Q: What does r2SCAN+SOC give for a neutral vacant Al site (Va_{Al}) (site 5 of 5) in tetragonal Ti₃TaCoAl₅ (P4mm, tetragonal) (40-atom cell, from the pure elements) (remark: doubtful: it includes the strain energy of another functional's geometry)?
A: The formation energy is 3.22 eV.

Task: estimate the vdW-DF3-opt1 result for a neutral Ge vacancy in Mo2Ru3Si3Ge2 (P2/m) (30-atom cell, from the pure elements) (remark: doubtful: it includes the strain energy of another functional's geometry).
Answer: formation energy 1.17 eV

Q: What does PET-OMat-S (machine-learned potential) give for neutral antisite Ni on the Se sublattice (Ni_{Se}) (next to 2 Ni and 2 Pd) in orthorhombic Pd₂NiSe₄ (Imma, orthorhombic) (28-atom cell, from the pure elements)?
A: The formation energy is 2.26 eV.

Task: estimate the vdW-DF-C09 result for a neutral vacant Y site (Va_{Y}) (next to 2 P, 1 S and 3 Se) in rhombohedral Y₈P₃Se₄S (R3̄m, rhombohedral) (32-atom cell, from the pure elements) (remark: doubtful: it includes the strain energy of another functional's geometry).
Answer: formation energy 2.90 eV

Task: estimate the r2SCAN+D4 result for neutral antisite In on the As sublattice (In_{As}) (site 1 of 2) in orthorhombic In₄NAs₃ (Amm2, orthorhombic) (32-atom cell, from the pure elements).
Answer: formation energy 1.69 eV

Q: What does optPBE-vdW give for neutral antisite As on the Cu sublattice (As_{Cu}) (12-fold site) in tetragonal CaCu₆As₂ (P4/mmm, tetragonal) (36-atom cell, from the pure elements) (remark: doubtful: it includes the strain energy of another functional's geometry)?
A: The formation energy is -0.02 eV.

Q: What does HSE give for a neutral Tc interstitial in KTcCl3 (Cc) (40-atom cell, from the pure elements) (remark: doubtful: it includes the strain energy of another functional's geometry)?
A: The formation energy is 3.45 eV.

Q: What does DFT-LDA give for a neutral vacant Te site (Va_{Te}) (site 3 of 5) in tetragonal La₄AsTe₇ (P4̄m2, tetragonal) (24-atom cell, from the pure elements) (remark: doubtful: it includes the strain energy of another functional's geometry)?
A: The formation energy is 0.63 eV.